Simulation summary

Crystal, Symmetry, Case, Method, Remark, Result
orthorhombic CaLaIrRuSn₂, #25, -, r2SCAN-L, -, density of states within about 0.4 eV of the Fermi level 0.583 states/eV per atom
rhombohedral Co₂NiCu₃Sn₆, #148, under an applied pressure of 16 GPa, PBEsol, -, density of states within about 0.4 eV of the Fermi level 0.479 states/eV per atom
trigonal PtTiNb₂S₈, #156, +2.4% biaxial (0001) strain at constant perpendicular cell length, rVV10, -, "density of states within about 0.4 eV of the Fermi level 0.471 states/eV per atom; energy relative to the unstrained cell 12.86 meV/atom; mean in-plane stress, positive in tension 4.052 GPa"
cubic Sr₈RuIr₃, #221, "ε_[111] = +2%, uniaxial", r2SCAN, -, "density of states within about 0.4 eV of the Fermi level 0.728 states/eV per atom; energy relative to the unstrained cell 0.704 meV/atom; uniaxial stress, positive in tension 0.378 GPa"
orthorhombic YZn₂Ga₂, #69, -, HSE12, -, density of states within about 0.4 eV of the Fermi level 0.185 states/eV per atom
ZnGaSnBi2Sb, Imm2, -, r2SCAN, doubtful, density of states within about 0.4 eV of the Fermi level 0.126 states/eV per atom
Pt2CoNiCu2Al4, Cm, -, WC, -, density of states within about 0.4 eV of the Fermi level 0.563 states/eV per atom
rhombohedral Ti₂CrMo₃, #166, -, OFR2, -, density of states within about 0.4 eV of the Fermi level 0.678 states/eV per atom; energy of mixing from TiCr2 and TiMo2 in the Fd-3m structure 19.65 meV/atom